Computed values

At the r2SCAN on r2SCAN+rVV10 geometries level, a surface Ru atom (bonded to 9 Ru, and to F of the adsorbate; 0.1 Å above the adsorbate-free surface's top heavy atom; one of 7 alike) beside the adsorbed product of the step MoF6 → MoF5* + F* on bare Ru(0001) (coverage 0.99 per nm²) (remark: the product may have lower forms) shows a Q_Bader of Ru (ground state) of 0.19 e, a net Bader charge of the core-ionized ruthenium atom, core-hole charge included of -0.10 e and a difference between the highest and lowest initial-state Ru 3d5/2 shifts of like atoms of 0.07 eV.